When trivalent Si center back-bonded to two Si atoms and one O atom near the Si(001)/HfSiO4 interface (0.7 Å into the Si from interface 1, the upper (001) face of Si against HfSiO4, total charge 0, reaction: Si-H → bare Si + H in a nearby bond) is calculated with RPBE (remark: one path at one site in one model; the same calculation in HSE06 missed its lab check), the Ea,fwd is 2.66 eV, the backward barrier is 0.78 eV and the energy difference between final and initial states, E_f − Ei is 1.88 eV.
We ran HISS on a non-defective Si-N bond near the interface of a nitrided SiO2 layer on Si(110) (0.2 Å into the amorphous SiO2 from interface 1, total charge 0, reaction: Si-N + H2 → Si-H + H-N) (remark: one path at one site in one model; may include a change elsewhere in the stack; not checked against measurements) and found that its Ea,fwd is 1.20 eV, its backward barrier is 2.08 eV and its energy difference between final and initial states, E_f − Ei is -0.87 eV.